AuAg3 [Cmmm] | LDA | formation energy: -0.04 eV/atom